{"formula": "monoclinic hafnium oxide", "sg": "P2₁/c", "case": "Pd_Hf center, total magnetic moment 0 μB for q = 0 and 1 μB for q = -1", "xc": "HISS", "remark": "such values missed their lab check", "vertical emission energy if radiative (electron capture at charge 0) [eV]": 2.52, "vertical photoionization energy (electron release from charge -1) [eV]": 5.23}